First-principles data

| compound | space group | system | theory | remark | result |
|---|---|---|---|---|---|
| LaO2 | Immm | Zr_La center, 1 out of 10 | AM05 | - | net spin magnetic moment per cell 1 μB; largest atomic spin magnetic moment 0.275 μB |
| hexagonal F6GeRb2 | P63mc | neutral Rb_i center, calculated in a cell of 36 atoms | GAM | doubtful | net spin magnetic moment per cell 0.440 μB; largest atomic spin magnetic moment 0.205 μB |
| tetragonal SrTiO3 | I4/mcm | Mo substituting for Ti, 1 in 8 | PBEsol | doubtful | net spin magnetic moment per cell 0.430 μB; largest atomic spin magnetic moment 0.176 μB |
| O2Sr | Cmcm | Bi_Sr center, 1 out of 12 | r2SCAN | - | net spin magnetic moment per cell 1 μB; largest atomic spin magnetic moment 0.359 μB |
| Cu4CrSe4 | I-42m | neutral Cu-on-Cr antisite, 36-atom cell | HSE06 | - | net spin magnetic moment per cell 4.769 μB; largest atomic spin magnetic moment 3.156 μB |
| Ga2MnTa | P4/mmm | neutral Mn_Ga center, calculated in a cell of 32 atoms | r2SCAN | doubtful | net spin magnetic moment per cell 29.54 μB |
| Ni3In | P63/mmc | Sb substituting for In, 1 in 6 | HSE06 | doubtful | net spin magnetic moment per cell 9.2 μB |
| chalcopyrite AgAlTe2 | - | Ru_Ag center, dopant: Ru, 10% | MS1 | - | net spin magnetic moment per cell 3 μB; largest atomic spin magnetic moment 2.010 μB |
| C3CsN3NiS3 | P21/c | neutral V_N center (site 2 of 3), calculated in a cell of 44 atoms | optB88-vdW | - | net spin magnetic moment per cell 7 μB; largest atomic spin magnetic moment 1.409 μB |
| CaN4SrTi2 | P4mm | neutral Sr_i center, calculated in a cell of 32 atoms | PBEsol0 | doubtful | net spin magnetic moment per cell 0.500 μB; largest atomic spin magnetic moment 0.069 μB |
| Cl6Fr2InSc | Fm-3m | neutral Fr_i center, calculated in a cell of 30 atoms | PBEsol | doubtful: the moment doesn't fit the electron count, so bands are partly filled on this k-mesh | net spin magnetic moment per cell 0.557 μB; largest atomic spin magnetic moment 0.148 μB |
| BiCr4Se8 | R-3m | neutral V_Cr center (site 1 of 2), calculated in a cell of 26 atoms | HSE06 | - | net spin magnetic moment per cell 16.9 μB; largest atomic spin magnetic moment 3.137 μB |
| As5Ga8P3 | R3m | neutral V_As center (site 3 of 5), calculated in a cell of 48 atoms | HISS | doubtful | net spin magnetic moment per cell 0.500 μB; largest atomic spin magnetic moment 0.054 μB |
| Ag2CdSe4Si | I-42m | Cu_Cd center, 1 out of 4 | PBEsol | doubtful | net spin magnetic moment per cell 0.001 μB; largest atomic spin magnetic moment 0.000 μB |
| Cd2Zn5S5Se2 | R3m | Sb substituting for S (site 4 of 5), 1 in 15 | rev-vdW-DF2 | doubtful: the moment doesn't fit the electron count, so bands are partly filled on this k-mesh | net spin magnetic moment per cell 0.749 μB; largest atomic spin magnetic moment 0.169 μB |
| ilmenite NiO3Ti | R-3 | Bi_Ti center, 1 out of 8 | r2SCAN+rVV10 | not the ground state | net spin magnetic moment per cell 17 μB; largest atomic spin magnetic moment 1.671 μB |
| InAl5As6 | P1 | neutral Al-on-As antisite (site 3 of 3), 36-atom cell | r2SCAN+D3(BJ) | - | net spin magnetic moment per cell 2 μB; largest atomic spin magnetic moment 0.336 μB |
| chalcopyrite As2CdSi | - | Sn_Cd center, 1 out of 8 | PBEsol | doubtful | net spin magnetic moment per cell 0.150 μB; largest atomic spin magnetic moment 0.022 μB |
| F6Li2Sn | P42/mnm | neutral Li_Sn center, calculated in a cell of 36 atoms | BLYP | - | net spin magnetic moment per cell 3 μB; largest atomic spin magnetic moment 0.530 μB |
| wolframite-type MoNiO4 | P2/c | La_Mo center, 1 out of 4 | r2SCAN+rVV10 | not the ground state | net spin magnetic moment per cell 5 μB; largest atomic spin magnetic moment 1.628 μB |
| PdZnF6 | R-3 | Ga substituting for Zn, 1 in 4 | PBEsol | - | net spin magnetic moment per cell 0.926 μB; largest atomic spin magnetic moment 0.185 μB |
| Mg2S5TeZn4 | P3 | neutral V_Zn center (next to 3 S and 1 Te), calculated in a cell of 36 atoms | N12 | - | net spin magnetic moment per cell 1.911 μB; largest atomic spin magnetic moment 0.297 μB |
| InN4ScY2 | C2/m | neutral V_Y center (site 2 of 2), calculated in a cell of 32 atoms | r2SCAN+D3(BJ) | - | net spin magnetic moment per cell 3 μB; largest atomic spin magnetic moment 0.487 μB |
| Cr2N5Zr3 | C2/m | neutral V_Zr center (site 2 of 2), calculated in a cell of 30 atoms | HISS | - | net spin magnetic moment per cell 15 μB; largest atomic spin magnetic moment 2.597 μB |